[PET-OMat-S (machine-learned potential)] Cd6S5Te in P3m1, #156: formation energy from the elements = -0.59 eV per atom
[DFT (r2SCAN)] VAlO3 in R-3, (0001) surface, 13.6 Å film: magnetic moment per atom = 0.40 μB per atom
[HSEsol] Al2NP in P3m1, #156, (11-20) face, thickness t = 7.0 Å: theoretical band gap Eg = 2.34 eV
[DFT (r2SCAN)] CoPtSi2 in Pmc2_1, #26, (0 1 0) face, thickness t = 17.7 Å: nearest-neighbor distance averaged over all atoms = 2.280 Å, geometric slab thickness excluding atomic radii = 16.45 Å, shortest interatomic distance = 2.246 Å
[PET-OMat-S (machine-learned potential)] niobium carbide in F-43m, #216, point defect V_{Nb}[0], C-rich environment, 32 atoms per supercell: ΔEf = 4.20 eV
[DFT (LDA)] CdI2-type platinum diselenide, 2D sheet, 3 layers thick: electron work function = 5.03 eV
[PET-MAD-S 1.6+D3(BJ) (machine-learned potential)] corundum-type indium sulfide, (0001) face, thickness t = 11.6 Å: γ_surf = 0.34 J/m²
[DFT-PBEsol] Al5P3Sb2 in I-4m2, #119: volume per atom = 23.7 Å³/atom
[DFT (r2SCAN)] Ni8Al4Bi3Sb in Cm, #8: density of states within about 0.4 eV of the Fermi energy = 0.423 states/eV per atom
[DFT (LDA)] Ga4AlN3P2 in R3m, #160, (11-20) face, thickness t = 6.8 Å: EA = 4.24 eV
[DFT-PBE] Ba3SrZr4O12 in Im-3m, #229: density = 5.863 g/cc, nearest-neighbor distance averaged over all atoms = 2.281 Å, a = 8.427 Å, mean Ba–neighbor distance (12 nearest neighbors) = 2.985 Å, mean Sr–neighbor distance (12 nearest neighbors) = 2.964 Å
[PBE+D3(BJ)] BiSbTe2S in Cm: formation energy from the elements = -0.22 eV per atom
[LDA (VWN)] RuNi in R-3m, #166, point defect Ni_{Ru}[0], simulation box of 32 atoms: density of states within about 0.4 eV of the Fermi energy = 1.484 states/eV per atom
[LAK] CdHgS2 in R3m, #160, (11-20) face, thickness t = 8.4 Å: EA = 4.60 eV
[rigid-ion Morse (force field)] MgZnSnSiO6 in R3, #146: volume per atom = 10.2 Å³/atom
[MACE-MPA-0+D3(BJ) (machine-learned potential)] 1T-HfSe2 in P-3m1, sheet, 2 layers: cleavage energy = 0.48 J/m²